2H-aluminum nitride, Sc–vacancy complex (ScAl–VAl), charge 0, spin 3/2, about Cs symmetry, nucleus: Al with 4 N at 1.87 to 1.89 Å, 1.87 Å from the atom with the most spin, mean of 2 alike, the lower in isotropic coupling's size of 2 such by DD-PBE0 on HSE06 geometries -> ²⁷Al nuclear quadrupole coupling constant (NQCC) -2.54 MHz, spin density integrated over the atom's Voronoi cell 0.000 electrons
α-alumina [R-3c], Ir in an interstitial position (Ir_i), charge -2, spin 1/2, about C1 symmetry, nucleus: Al with 4 O at 1.76 to 1.90 Å and 1 Ir at 2.25 Å, 2.25 Å from the atom with the most spin by r2SCAN on HSE06 geometries (remark: a lower, rearranged state exists) -> ²⁷Al nuclear quadrupole coupling constant (NQCC) 7.86 MHz, spin density integrated over the atom's Voronoi cell 0.002 electrons